Simulation summary

Task: estimate the r2SCAN+rVV10 result for a loss peak (mostly the antisymmetric C-H stretch of CH3 bonded to Si) in the infrared difference spectrum (after less before, reacting groups only, field normal to the surface, 20 cm-1 line width) of the step O-SiMe3* + HfCl4 → O-HfCl3* + SiMe3Cl (earlier: SiMe3(NMe2) binds at O-H and loses NMe2 as HNMe2) on α-cristobalite SiO2(101) with 4.9 single silanols per nm² (1.6 nm² cell) (remark: not checked against measurements; the product may have lower forms).
Answer: IIR lost per cell (one line of equal height) 16 km/mol